r2SCAN+rVV10 run on CaIn2Ni (010) surface (space group Cmcm), spin polarisation off finished: specific surface energy = 0.93 J/m²
r2SCAN+rVV10 run on HgPb2Sb2 (01-18) surface (space group R-3m) finished: specific surface energy = 0.52 J/m²
r²SCAN run on europium thioaluminate (space group Fddd) (remark: the magnetic order is undecided) finished: maximum magnetic moment on an individual atom = 6.90 μB, net magnetization = 0.51 T, energy of the lowest non-ferromagnetic order relative to the ferromagnetic state = 1 meV per magnetic atom
r2SCAN+rVV10 run on xenotime holmium phosphate (310) surface finished: specific surface energy = 1.19 J/m²
r2SCAN+rVV10 run on BaMgP2Sr (space group Cmc21) finished: BTE-calculated LTC along the a axis at 300 K using r2SCAN = 3.92 W/mK, κ_L along b at 300 K (r2SCAN, phonon BTE) = 1.67 W/mK, lattice thermal conductivity along the c axis at 300 K (BTE, r2SCAN) = 2.91 W/mK, κ-weighted median phonon MFP (r2SCAN, BTE, 300 K) = 34.8 nm, κ_L (avg., isotopically pure, 300 K, r2SCAN-BTE) = 2.86 W/mK, τ_4ph⁻¹/τ_tot⁻¹ for heat-carrying modes (r2SCAN-BTE, T = 300 K) = 4.7 %
r2SCAN+rVV10 run on Ag2CsNaTe2 (space group P-3m1) finished: density = 5.73 g/cm^3, signed distance to the hull of all other phases (positive above) = 6 meV/atom, E_coh per atom = 2.91 eV per atom
r²SCAN run on Gd6WO12 (space group R-3) finished: maximum magnetic moment on an individual atom = 6.83 μB, net magnetization = 0.00 T, energy of the lowest non-ferromagnetic order relative to the ferromagnetic state = -5 meV per magnetic atom
r²SCAN run on wurtz-stannite Ag2CdGeS4 finished: static ε_r = 9.2